First-principles data

K3Mg2ZnAs3O12 [C2] by GGA-PBEsol → atomic volume 17 Å3/atom
tetragonal MoFe2Pt3 [#123], (110) face, 7.6 Å thick film by WC → net spin moment 1.1 μ_B/atom
trigonal MgRh3In2 [#164], (10-10) face, 7.7 Å thick film by GGA-PBEsol → surface formation energy 2.0 J m-2
Na3LiH12Si8O24 [P1] by GGA-PBEsol (remark: doubtful: the cell isn't fully relaxed) → atomic volume 11 Å3/atom
hexagonal neptunium triiodide [#176], (0001) face, 6.8 Å thick film by r²SCAN (remark: not the ground state) → surface formation energy 0.3 J m-2
stannite Cu2CdGeTe4, Pb incorporated on the Cd sublattice, 1 in every 5 substituted by vdW-DF2 (remark: doubtful: it includes the strain energy of another functional's geometry) → energy of substitution 0.4 eV
Zn5CdSnO8 [Immm] by SevenNet-l3i5 (machine-learned potential) (remark: doubtful: the cell and its end members may not have kept one structure) → E_mix (ref. Cd6SnO8 and Zn6SnO8, both Fm-3m) 21.93 meV atom⁻¹
trigonal Ge2Si5C [#156] by HSE → density of states within about 0.4 eV of the Fermi energy 0.034 states/eV per atom
tetragonal Hf5AlPb2 [#140] by PET-MAD-S 1.6 (machine-learned potential) → GH 53.99 GPa, E_VRH 137.6 GPa, single-crystal elastic constant C11 194.7 GPa, single-crystal elastic constant C12 77.30 GPa, single-crystal elastic constant C13 54.09 GPa, single-crystal elastic constant C33 161.7 GPa
NiAs-type magnesium selenide, neutral Se interstitial, 36-atom supercell, Se-rich conditions by LAK (remark: doubtful: it includes the strain energy of another functional's geometry) → energy of formation 2.7 eV
hexagonal ScPd2Zn3 [#191] by PET-MAD-S 1.6 (machine-learned potential) → single-crystal elastic constant C44 45.74 GPa, isotropic Poisson ratio (VRH) 0.313
Ba2Ga3Ge [P6/mmm] by vdW-DF-C09 → theoretical bandgap energy 0.0 eV
hexagonal Li2Ba2SbBi [#187], (11-20) face, 7.4 Å thick film by GGA-PBEsol → surface formation energy 0.7 J m-2
trigonal HfSnSe2Te2 [#164], Bi incorporated on the Hf sublattice, 1 in every 4 substituted by rVV10 → density of states within about 0.4 eV of the Fermi energy 0.320 states/eV per atom
trigonal RbGeSbBr6 [#149], (11-20) face, 10.8 Å thick film by HSE → ionization potential (IP) 6.8 eV
tetragonal CeRh2B2C [#139], (100) face, 7.6 Å thick film by r²SCAN → vacuum work function 4.1 eV